DFT results

Ti2C, (100) film, about 10 Å thick, with Cr for the outermost Ti
functional: PBEsol
D(E) averaged from about 0.2 eV below to about 0.2 eV above EF: 0.863 states/eV per atom
electron spin polarization in an energy window around EF: 15.64 %

FePtNi2 (I-4m2)
functional: PBEsol+DMFT
largest persistent d-electron local moment in the paramagnet: 2.550 μB
max. instantaneous d moment: 2.783 μB

Ni₅Pt₆Co (P4/mmm), neutral Pt on the Ni site (site 2 of 3), supercell of 48 atoms
functional: r2SCAN+rVV10
D(E) averaged from about 0.4 eV below to about 0.4 eV above EF: 0.958 states/eV per atom
electron spin polarization in an energy window around EF: -57.96 %
net μ_spin per cell: 35.35 μB
largest local spin magnetic moment μ_spin: 2.214 μB

Ni₃CoFe₆ (P4mm)
functional: PBEsol
bulk modulus K: 201 GPa

rutile-type iridium dioxide, C-on-O substitution, 6.25% C doping
functional: PBEsol
D(E) averaged from about 0.4 eV below to about 0.4 eV above EF: 0.450 states/eV per atom

Au₃Rb₂CsSbAs (R3m)
functional: PBEsol
cell volume per atom: 31 A^3/atom

CuZrSi (Pnma)
functional: HSE06
remark: doubtful: it includes the strain energy of another functional's geometry
formation enthalpy: -0.7 eV/atom

Cd5ZnO6 (C2/m)
functional: r2SCAN
cell volume per atom: 12 A^3/atom

Zn₂MgP₂ (P3̄m1), (112̄0)-oriented surface, 3.9-Å-thick slab
functional: PBEsol
CBM depth below vacuum: 3.7 eV

PdCoV₆ (Pm3̄)
functional: PBEsol
D(E) averaged from about 0.4 eV below to about 0.4 eV above EF: 1.237 states/eV per atom
E_mix (ref. V₃Co and V₃Pd, both Pm3̄n): 14.43 meV per atom

BaPt4Al4, (101) film, about 8 Å thick (on the ordered crystal's own axes)
functional: LDA
vacuum work function: 4.5 eV

Al₄NiLa₂Ge₂ (I4/mmm), (100)-oriented surface, 4.2-Å-thick slab
functional: PET-OMat-S (machine-learned potential)
specific surface energy: 1.0 J m⁻²

YbCr2Si2 (I4/mmm), Ca substituting for Yb, 1 in 5
functional: optB86b-vdW
remark: 4f moments left out
D(E) averaged from about 0.4 eV below to about 0.4 eV above EF: 0.855 states/eV per atom
electron spin polarization in an energy window around EF: 12.13 %
net μ_spin per cell: 1.701 μB
largest local spin magnetic moment μ_spin: 0.184 μB

CuPdMgO₄ (Imma)
functional: r2SCAN+D3(BJ)-ATM
largest local spin magnetic moment μ_spin: 0.676 μB

GaLaSe₂ (C2), neutral vacant La site, 32-atom cell, chemical potentials of the pure elements
functional: PET-OMat-S (machine-learned potential)
E_form: 5.0 eV

CuAg₉ (Pmmm)
functional: r2SCAN
length of lattice vector a: 2.855 angstrom
b lattice parameter: 4.021 angstrom
lattice parameter c: 14.58 angstrom